{"compound": "HfTiO4", "space_group": "P21/m", "system": "(010) surface, 5.5 Å film", "method": "PBE", "avg. NN distance rNN [Å]": 1.869, "vertical distance between the film's topmost and bottommost nuclei [Å]": 4.825, "shortest nearest-neighbor distance [Å]": 1.791}
{"compound": "diamond-cubic Ge", "space_group": "Fd-3m", "system": "(110) surface, 12.1 Å film, hydrogen-capped", "method": "BLYP", "EA [eV]": 3.55}
{"compound": "MgZnO2", "space_group": "C2/m", "system": "Au substituting for Zn (site 2 of 2), 1 in 6", "method": "PBEsol", "remark": "doubtful: the moment doesn't fit the electron count, so bands are partly filled on this k-mesh", "computed maximum gap around the Fermi energy [eV]": 0.265, "computed highest occupied to lowest unoccupied eigenvalue gap [eV]": 0.000, "expt.": "Mg0.5Zn0.5O (alloy): band gap = 4.5 eV (film, metastable solid solution)"}
{"compound": "C4Hf2NbTa", "space_group": "No. 123", "system": "(110) surface plane, 9.1 Å thick film", "method": "PBE", "remark": "doubtful", "density of states within about 0.2 eV of the Fermi energy [states/eV per atom]": 0.183}
{"compound": "BaSrTi2O6", "space_group": "R3m", "system": "P substituting for O (5-fold site), 1 in 18", "method": "r2SCAN0", "remark": "doubtful", "total magnetic moment per cell [μB]": 0.111, "largest local magnetic moment (spin contribution) [μB]": 0.041}
{"compound": "As2In4NP", "space_group": "No. 8", "method": "PET-OMat-S (machine-learned potential)", "heat of formation [eV per atom]": -0.07}
{"compound": "Ag2GeS3", "space_group": "No. 36", "system": "(100) surface plane, 5.8 Å thick film", "method": "PBEsol", "valence band maximum below the vacuum level [eV]": 5.70}
{"compound": "NaSi2N3", "space_group": "Cmc21", "system": "(110) surface, 14.3 Å film", "method": "LDA", "valence band maximum below the vacuum level [eV]": 4.74}
{"compound": "Al6NbTi", "space_group": "No. 123", "system": "Cd-on-Al substitution (Cd_{Al}) (next to 8 Al and 4 Nb), sublattice concentration 1/24", "method": "vdW-DF-C09", "density of states within about 0.4 eV of the Fermi energy [states/eV per atom]": 0.374}
{"compound": "lithium", "space_group": "No. 225", "method": "LDA", "bulk modulus B [GPa]": 15, "expt.": "Li (phase not stated): bulk modulus = 11.6 GPa (measurement temperature between 1 and 300 K)"}
{"compound": "In3GaAs2Sb2", "space_group": "Pm", "method": "PBEsol", "density of states within about 0.4 eV of the Fermi energy [states/eV per atom]": 0.392}
{"compound": "Bi2Tl", "space_group": "No. 191", "system": "(11-20) surface plane, 5.8 Å thick film", "method": "r2SCAN", "remark": "doubtful", "density of states within about 0.2 eV of the Fermi energy [states/eV per atom]": 0.374}
{"compound": "InN6Sc5", "space_group": "No. 164", "system": "Sn-on-In substitution (Sn_{In}), sublattice concentration 1/4", "method": "rev-vdW-DF2", "computed maximum gap around the Fermi energy [eV]": 0.271, "computed highest occupied to lowest unoccupied eigenvalue gap [eV]": 0.000}
{"compound": "MoO8Pb2W", "space_group": "No. 82", "system": "neutral vacant Pb site (Va_{Pb}) (site 2 of 2), 24-site supercell", "method": "r2SCAN", "mean outward relaxation of the nearest neighbours around the defect [Å]": 0.256, "maximum host-atom displacement Δr_max [Å]": 0.823}
{"compound": "CuZn", "space_group": "R-3m", "system": "(11-20) surface, 7.8 Å film", "method": "PBE", "computed E_gap [eV]": 0.00, "expt.": "bulk CuZn (Pm-3m): band gap = 0 eV (metallic, no gap)"}
{"compound": "ordered Cd0.5Hg0.5Te", "space_group": "No. 160", "system": "neutral Hg-on-Te antisite defect (Hg_{Te}) (next to 1 Cd and 3 Hg), 28-site supercell", "method": "WC", "computed maximum gap around the Fermi energy [eV]": 0.781, "computed highest occupied to lowest unoccupied eigenvalue gap [eV]": 0.000}